With DFT-PBEsol, we obtain for Co2AuCu [P4/mmm, no. 123] a volume per atom of 12.4 A^3/atom.
With DFT (r2SCAN), we obtain for Mg6S5Se [P-3m1, no. 164] a volume per atom of 18.1 A^3/atom.